Computed values

DFT (r2SCAN) gives CaNdIn (P6_3/mmc, hexagonal) a volume of 30.7 Å³ per atom. hybrid DFT (HSE06) gives HoTaO4 (P2/c) (remark: without spin-orbit coupling) a HSE06 Fermi surface complexity factor for electrons of 2.1, a HSE06 electron effective mass along the lightest direction of 1.19 m0, a largest principal electron effective mass (HSE06) of 2.52 m0, a HSE06 minimum direct CB1–CB2 splitting near the CBM of 0.14 eV, an assured Fermi surface complexity factor for electrons from HSE06 of 2.1 and an assured conduction-band density of states effective mass at the HSE06 level of 2.95 m0.